First-principles data

1. Mg3Mn3Se2Te4 [P3m1]: DFT-HSE06 (remark: doubtful: it includes the strain energy of another functional's geometry) formation energy -0.97 eV per atom
2. VNi7 [Fm-3m]: MACE-MPA-0 (machine-learned potential) formation energy -0.06 eV per atom
3. Ni4AgAl5 [P4/mmm]: PET-OMat-S (machine-learned potential) formation energy -0.53 eV per atom
4. ZrNbGaC [P3m1]: r2SCAN+rVV10 formation energy -0.76 eV per atom
5. Ru3RhNiAl5 [P4mm]: DFT-PBEsol formation energy -0.76 eV per atom
6. Li2SrCrO4 [I-42m]: DFT-HSE06 formation energy -2.30 eV per atom
7. Pt3O8 [R-3]: vdW-DF2 (remark: doubtful: it includes the strain energy of another functional's geometry) formation energy -0.37 eV per atom
8. ZrPt2Ni [I4/mmm]: DFT-PBEsol formation energy -0.85 eV per atom
9. Pb2MnTe4 [R-3m]: vdW-DF-cx (remark: doubtful: it includes the strain energy of another functional's geometry) formation energy -0.15 eV per atom
10. ordered Hf0.5Zr0.5RuN2 [P3m1]: RPA@r2SCAN (remark: doubtful: it includes the strain energy of another functional's geometry) formation energy -0.44 eV per atom
11. CaCo2As2 [I4/mmm]: DFT-PBEsol formation energy -0.65 eV per atom
12. antimony oxychloride [P4/nmm]: SevenNet-l3i5 (machine-learned potential) (remark: doubtful: it relaxed to a cell whose proportions differ from the given one's by over 8%) formation energy -1.15 eV per atom; vs measured: SbOCl (P21/c): formation enthalpy = -374 kJ/mol (single crystal, 298 K)
13. ReW3S4Te4 [Pm]: PET-OMat-S (machine-learned potential) (remark: doubtful: it includes the strain energy of another functional's geometry) formation energy -0.32 eV per atom
14. B5PAs3Sb [R3m]: DFT-r2SCAN formation energy -0.02 eV per atom
15. In4N3P [Cm]: DFT-PBEsol formation energy 0.06 eV per atom
16. TiNi2Al5 [Cm]: AM05 (remark: doubtful: it includes the strain energy of another functional's geometry) formation energy -0.35 eV per atom
17. BaYLiTe3 [P21/m]: DFT-HSE06 formation energy -1.70 eV per atom
18. Na2LiWO3F3 [R3]: DFT-HSE06 formation energy -2.59 eV per atom
19. ZrSnSe2Te2 [P-3m1]: PET-OMAD-S (machine-learned potential) (remark: doubtful: it includes the strain energy of another functional's geometry) formation energy -0.62 eV per atom
20. CdSbSe2Cl [C2/m]: DFT-HSE06 formation energy -0.64 eV per atom
21. SrMg2Pt [Cmcm]: PET-OMat-S (machine-learned potential) formation energy -0.61 eV per atom
22. Cu6Ga [R-3m]: BEEF-vdW formation energy -0.03 eV per atom
23. CsTl2TaSe4 [I-42m]: rVV10 (remark: doubtful: it includes the strain energy of another functional's geometry) formation energy -0.77 eV per atom
24. NaAlSiSe4 [I-4]: SCAN formation energy -0.90 eV per atom
25. NbSnTeS2Se [Cm]: DFT-HSE06 (remark: doubtful: it includes the strain energy of another functional's geometry) formation energy -0.55 eV per atom
26. VSn3S2Se6 [P3m1]: rev-vdW-DF2 formation energy -0.42 eV per atom
27. Mn2Co3Si [P-3m1]: MACE-MPA-0 (machine-learned potential) formation energy -0.31 eV per atom
28. W2Nb2CN [P3m1]: DFT-r2SCAN formation energy -0.37 eV per atom
29. TiRh3 [P63/mmc]: RPA@r2SCAN formation energy -0.61 eV per atom
30. lithium bismuthide [P63/mmc]: PET-MAD-S 1.6 (machine-learned potential) formation energy -0.63 eV per atom; vs measured: Li3Bi (Fm-3m): formation enthalpy = -234 kJ/mol, or -0.607 eV/atom
31. Ag8CuSb3 [P3m1]: r2SCAN+SOC formation energy 0.21 eV per atom
32. CaTiH5 [Imma]: r2SCAN+D3(BJ) formation energy -0.26 eV per atom